Computed values

With r²SCAN, we obtain for Mg2Ru5B4 in Pbam, #55 (r2SCAN structure, axes c < a < b) a specific Sharvin conductance, (111) plane of 0.529 ×10¹⁵ S/m².

Calculations on La3Pd4Ge4 in Immm, #71 (r2SCAN structure, axes a < b < c) with r2SCAN + SOC yield a specific Sharvin conductance, (001) plane of 0.252 ×10¹⁵ S/m², a specific Sharvin conductance, (100) plane of 0.511 ×10¹⁵ S/m², a specific Sharvin conductance, (010) plane of 0.419 ×10¹⁵ S/m², a specific Sharvin conductance, (110) plane of 0.471 ×10¹⁵ S/m², a specific Sharvin conductance, (101) plane of 0.509 ×10¹⁵ S/m² and a specific Sharvin conductance, (011) plane of 0.417 ×10¹⁵ S/m².

Calculations on Ru2NbAl in Fm-3m, #225 (r2SCAN structure) with GGA-PBEsol (remark: it has a gap, or nearly one, in some functional, so may be no metal) yield a specific Sharvin conductance, (001) plane of 0.0782 ×10¹⁵ S/m², a specific Sharvin conductance, (110) plane of 0.0815 ×10¹⁵ S/m² and a specific Sharvin conductance, (111) plane of 0.0828 ×10¹⁵ S/m².

With HSE, we obtain for tetragonal BaNi2P4 (r2SCAN structure) a specific Sharvin conductance, (001) plane of 0.316 ×10¹⁵ S/m², a specific Sharvin conductance, (100) plane of 0.323 ×10¹⁵ S/m², a specific Sharvin conductance, (110) plane of 0.354 ×10¹⁵ S/m², a specific Sharvin conductance, (101) plane of 0.339 ×10¹⁵ S/m² and a specific Sharvin conductance, (111) plane of 0.352 ×10¹⁵ S/m².

Calculations on TiPt8 in I4/mmm with r²SCAN (remark: not checked against measurements) yield a specific Sharvin conductance, (001) plane of 1.03 ×10¹⁵ S/m², a specific Sharvin conductance, (100) plane of 0.958 ×10¹⁵ S/m², a specific Sharvin conductance, (110) plane of 0.949 ×10¹⁵ S/m², a specific Sharvin conductance, (101) plane of 1.03 ×10¹⁵ S/m², a specific Sharvin conductance, (111) plane of 1.02 ×10¹⁵ S/m² and a direction-averaged specific Sharvin conductance of 0.993 ×10¹⁵ S/m².

With GGA-PBEsol, we obtain for petříčekite (copper diselenide) (r2SCAN structure, axes c < a < b) a specific Sharvin conductance, (111) plane of 0.570 ×10¹⁵ S/m².

Calculations on L12 CuAu3 with r²SCAN (remark: not checked against measurements) yield a specific Sharvin conductance, (001) plane of 0.711 ×10¹⁵ S/m², a specific Sharvin conductance, (110) plane of 0.749 ×10¹⁵ S/m², a specific Sharvin conductance, (111) plane of 0.730 ×10¹⁵ S/m² and a direction-averaged specific Sharvin conductance of 0.732 ×10¹⁵ S/m².

Calculations on ditantalum silicide in I4/mcm, #140 with r2SCAN + SOC (remark: not checked against measurements) yield a specific Sharvin conductance, (001) plane of 0.358 ×10¹⁵ S/m², a specific Sharvin conductance, (100) plane of 0.285 ×10¹⁵ S/m², a specific Sharvin conductance, (110) plane of 0.291 ×10¹⁵ S/m², a specific Sharvin conductance, (101) plane of 0.333 ×10¹⁵ S/m², a specific Sharvin conductance, (111) plane of 0.333 ×10¹⁵ S/m² and a direction-averaged specific Sharvin conductance of 0.321 ×10¹⁵ S/m².

Calculations on safflorite (cobalt diarsenide) in Pnnm, #58 (r2SCAN structure, axes c < a < b) with r2SCAN + SOC yield a specific Sharvin conductance, (111) plane of 0.414 ×10¹⁵ S/m².

Calculations on ullmannite-type PdSbSe (r2SCAN structure) with r2SCAN + SOC yield a specific Sharvin conductance, (001) plane of 0.298 ×10¹⁵ S/m², a specific Sharvin conductance, (110) plane of 0.282 ×10¹⁵ S/m² and a specific Sharvin conductance, (111) plane of 0.284 ×10¹⁵ S/m².

With HSE, we obtain for Cu9S5 in R-3m, #166 (r2SCAN structure) a specific Sharvin conductance, (0001) plane of 0.126 ×10¹⁵ S/m², a specific Sharvin conductance, (10-10) plane of 0.287 ×10¹⁵ S/m², a specific Sharvin conductance, (11-20) plane of 0.283 ×10¹⁵ S/m² and a specific Sharvin conductance, (10-11) plane of 0.286 ×10¹⁵ S/m².

With r²SCAN, we obtain for Ta5Ga3 in I4/mcm, #140 (r2SCAN structure) a specific Sharvin conductance, (001) plane of 0.452 ×10¹⁵ S/m², a specific Sharvin conductance, (100) plane of 0.263 ×10¹⁵ S/m², a specific Sharvin conductance, (110) plane of 0.255 ×10¹⁵ S/m², a specific Sharvin conductance, (101) plane of 0.434 ×10¹⁵ S/m² and a specific Sharvin conductance, (111) plane of 0.414 ×10¹⁵ S/m².

With r2SCAN + SOC, we obtain for antifluorite diiridium phosphide (r2SCAN structure) (remark: the lattice has imaginary phonons at 295 K in one or more functionals) a specific Sharvin conductance, (001) plane of 0.798 ×10¹⁵ S/m², a specific Sharvin conductance, (110) plane of 0.795 ×10¹⁵ S/m² and a specific Sharvin conductance, (111) plane of 0.813 ×10¹⁵ S/m².

Calculations on B19 MoIr in Pmma (r2SCAN structure, axes b < a < c) with GGA-PBEsol yield a specific Sharvin conductance, (111) plane of 1.14 ×10¹⁵ S/m².

Calculations on Pd3TlH in Pm-3m, #221 (r2SCAN structure) with HSE yield a specific Sharvin conductance, (001) plane of 0.155 ×10¹⁵ S/m², a specific Sharvin conductance, (110) plane of 0.159 ×10¹⁵ S/m² and a specific Sharvin conductance, (111) plane of 0.163 ×10¹⁵ S/m².

Calculations on ZrPtSi in Pnma, #62 (r2SCAN structure, axes b < a < c) with r²SCAN yield a specific Sharvin conductance, (111) plane of 0.0609 ×10¹⁵ S/m².

With r2SCAN + SOC, we obtain for BaRhGe3 in I4mm, #107 (r2SCAN structure) a specific Sharvin conductance, (001) plane of 0.401 ×10¹⁵ S/m², a specific Sharvin conductance, (100) plane of 0.341 ×10¹⁵ S/m², a specific Sharvin conductance, (110) plane of 0.332 ×10¹⁵ S/m², a specific Sharvin conductance, (101) plane of 0.368 ×10¹⁵ S/m² and a specific Sharvin conductance, (111) plane of 0.346 ×10¹⁵ S/m².

Calculations on CaAu2 in Imma, #74 (r2SCAN structure, axes a < b < c) with r2SCAN + SOC yield a specific Sharvin conductance, (111) plane of 0.498 ×10¹⁵ S/m².

Calculations on Re2P in Pnma (r2SCAN structure, axes b < a < c) with GGA-PBEsol yield a specific Sharvin conductance, (111) plane of 0.566 ×10¹⁵ S/m².

With GGA-PBEsol, we obtain for WNi4 in I4/m (r2SCAN structure) a specific Sharvin conductance, (001) plane of 0.749 ×10¹⁵ S/m², a specific Sharvin conductance, (100) plane of 0.562 ×10¹⁵ S/m², a specific Sharvin conductance, (110) plane of 0.565 ×10¹⁵ S/m², a specific Sharvin conductance, (101) plane of 0.700 ×10¹⁵ S/m² and a specific Sharvin conductance, (111) plane of 0.677 ×10¹⁵ S/m².

With HSE, we obtain for C40 vanadium disilicide in P6222, #180 (r2SCAN structure) a specific Sharvin conductance, (0001) plane of 0.342 ×10¹⁵ S/m², a specific Sharvin conductance, (10-10) plane of 0.342 ×10¹⁵ S/m², a specific Sharvin conductance, (11-20) plane of 0.352 ×10¹⁵ S/m² and a specific Sharvin conductance, (10-11) plane of 0.375 ×10¹⁵ S/m².

With r²SCAN, we obtain for Li2AuIn in F-43m (remark: not checked against measurements) a specific Sharvin conductance, (001) plane of 0.770 ×10¹⁵ S/m², a specific Sharvin conductance, (110) plane of 0.749 ×10¹⁵ S/m², a specific Sharvin conductance, (111) plane of 0.765 ×10¹⁵ S/m² and a direction-averaged specific Sharvin conductance of 0.760 ×10¹⁵ S/m².

With r2SCAN + SOC, we obtain for KCu4As2 in R-3m, #166 (r2SCAN structure) a specific Sharvin conductance, (0001) plane of 0.0296 ×10¹⁵ S/m², a specific Sharvin conductance, (10-10) plane of 0.462 ×10¹⁵ S/m², a specific Sharvin conductance, (11-20) plane of 0.438 ×10¹⁵ S/m² and a specific Sharvin conductance, (10-11) plane of 0.458 ×10¹⁵ S/m².

With r2SCAN + SOC, we obtain for ZrPdSb in Pnma, #62 (r2SCAN structure, axes b < a < c) a specific Sharvin conductance, (111) plane of 0.251 ×10¹⁵ S/m².

Calculations on Pt3Ge in I4/mcm, #140 (r2SCAN structure) with r²SCAN (remark: the lattice has imaginary phonons at 295 K in one or more functionals) yield a specific Sharvin conductance, (001) plane of 0.120 ×10¹⁵ S/m², a specific Sharvin conductance, (100) plane of 0.135 ×10¹⁵ S/m², a specific Sharvin conductance, (110) plane of 0.125 ×10¹⁵ S/m², a specific Sharvin conductance, (101) plane of 0.133 ×10¹⁵ S/m² and a specific Sharvin conductance, (111) plane of 0.129 ×10¹⁵ S/m².

With GGA-PBEsol, we obtain for B33 HfPt in Cmcm, #63 (r2SCAN structure, axes a < c < b) (remark: the lattice has imaginary phonons at 295 K in one or more functionals) a specific Sharvin conductance, (111) plane of 0.486 ×10¹⁵ S/m².

Calculations on La3Ga in Pm-3m (r2SCAN structure) with r2SCAN + SOC (remark: the lattice has imaginary phonons at 295 K in one or more functionals) yield a specific Sharvin conductance, (001) plane of 0.652 ×10¹⁵ S/m², a specific Sharvin conductance, (110) plane of 0.670 ×10¹⁵ S/m² and a specific Sharvin conductance, (111) plane of 0.678 ×10¹⁵ S/m².

Calculations on LaIr4B4 in P42/n, #86 (r2SCAN structure) with LAK yield a specific Sharvin conductance, (001) plane of 0.375 ×10¹⁵ S/m², a specific Sharvin conductance, (100) plane of 0.168 ×10¹⁵ S/m², a specific Sharvin conductance, (110) plane of 0.174 ×10¹⁵ S/m², a specific Sharvin conductance, (101) plane of 0.346 ×10¹⁵ S/m² and a specific Sharvin conductance, (111) plane of 0.324 ×10¹⁵ S/m².

With HSE, we obtain for chromium tetraboride in Pnnm, #58 (r2SCAN structure, axes c < a < b) a specific Sharvin conductance, (001) plane of 0.0493 ×10¹⁵ S/m², a specific Sharvin conductance, (100) plane of 0.126 ×10¹⁵ S/m², a specific Sharvin conductance, (010) plane of 0.110 ×10¹⁵ S/m², a specific Sharvin conductance, (110) plane of 0.127 ×10¹⁵ S/m², a specific Sharvin conductance, (101) plane of 0.0776 ×10¹⁵ S/m² and a specific Sharvin conductance, (011) plane of 0.0735 ×10¹⁵ S/m².

Calculations on tetragonal lanthanum dicarbide (r2SCAN structure) with LAK yield a specific Sharvin conductance, (001) plane of 0.700 ×10¹⁵ S/m², a specific Sharvin conductance, (100) plane of 0.551 ×10¹⁵ S/m², a specific Sharvin conductance, (110) plane of 0.515 ×10¹⁵ S/m², a specific Sharvin conductance, (101) plane of 0.594 ×10¹⁵ S/m² and a specific Sharvin conductance, (111) plane of 0.548 ×10¹⁵ S/m².

With GGA-PBEsol, we obtain for orthorhombic Y3Ge5 (r2SCAN structure, axes a < c < b) a specific Sharvin conductance, (001) plane of 0.159 ×10¹⁵ S/m², a specific Sharvin conductance, (100) plane of 0.249 ×10¹⁵ S/m², a specific Sharvin conductance, (010) plane of 0.343 ×10¹⁵ S/m², a specific Sharvin conductance, (110) plane of 0.264 ×10¹⁵ S/m², a specific Sharvin conductance, (101) plane of 0.247 ×10¹⁵ S/m² and a specific Sharvin conductance, (011) plane of 0.260 ×10¹⁵ S/m².

Calculations on MgAu2Ga in P63/mmc with LAK (remark: not checked against measurements) yield a specific Sharvin conductance, (0001) plane of 0.359 ×10¹⁵ S/m², a specific Sharvin conductance, (10-10) plane of 0.607 ×10¹⁵ S/m², a specific Sharvin conductance, (11-20) plane of 0.578 ×10¹⁵ S/m², a specific Sharvin conductance, (10-11) plane of 0.581 ×10¹⁵ S/m² and a direction-averaged specific Sharvin conductance of 0.530 ×10¹⁵ S/m².